DFT results

vdW-DF gives KAgGeCl6 in F-43m an energy of formation of -1.31 eV/atom.
DFT (PBEsol) predicts that ZrCr2SiC4 in P3m1 has an elastic constant C11 of 308.0 GPa, an elastic constant C12 of 174.3 GPa, an elastic constant C13 of 130.7 GPa, an elastic constant C33 of 284.3 GPa and an elastic constant C44 of -0.32 GPa.
MACE-MPA-0 (machine-learned potential) predicts that K4LiI5 in R-3m (remark: without LO-TO splitting) has a top optical phonon of 220 cm-1.
DFT (PBEsol) predicts that Cd3STe2 in Imm2 (-3% biaxial strain parallel to (001), zero out-of-plane strain) (remark: without LO-TO splitting) has a top optical phonon of 289 cm-1.
r2SCAN+D3(BJ)-ATM predicts that PdF4 in Fdd2 (+2.4% biaxial strain parallel to (001), zero out-of-plane strain) (remark: doubtful) has a mean electronic relative permittivity of 4.026 and a long-wavelength refractive index (mean over directions) of 2.006.
OFR2 predicts that V4AuAlC2 in P-6m2 (remark: doubtful: it includes the strain energy of another functional's geometry) has an energy of formation of -0.53 eV/atom.
hybrid DFT (HSE06) predicts that InGa2Zn in P4/mmm (at the lattice parameters of InGa2Sn) (remark: doubtful) has a mean Fermi velocity of 11.50 10⁵ m/s.
hybrid DFT (HSE06) predicts that orthorhombic BaSi2 ([001] axis strained by +1.5%, remaining dimensions unchanged) has a calculated band gap of 1.39 eV. Experimentally, unstrained BaSi2 (orthorhombic BaSi2 type, Pnma) has a band gap of 1.3 eV (300 K, indirect).